Simulation summary

- NaAuBaTeSe (P2): AM05 calculated band gap 2.07 eV
- cubic Laves phase Cr2Ta, -1% uniaxial strain along [111]: HSE06 calculated band gap 0.00 eV
- NaAlSe2 (I4/mcm): TM calculated band gap 2.67 eV
- GeTe2 (Fdd2): r2SCAN calculated band gap 0.87 eV [observed: GeTe2 (phase not stated): optical gap 0.81 eV (film, annealed at 160 °C, partly crystallised, Tauc plot)]
- SrMn2Sb2 (P-3m1), +1% biaxial strain in the (0001) plane: HISS (remark: not the ground state; doubtful: it relaxed to a cell whose proportions differ from the given one's by over 8%) calculated band gap 0.45 eV
- GaHg2NaS4 (No. 121), on the lattice of AgHg2GaS4: HSE06 calculated band gap 1.90 eV
- hexagonal CrSi2: PBEsol+DMFT calculated band gap 0.27 eV [observed: band gap 0.35 eV (C40, single crystal)]
- ZrHfS3Te (P3m1): r2SCAN calculated band gap 0.00 eV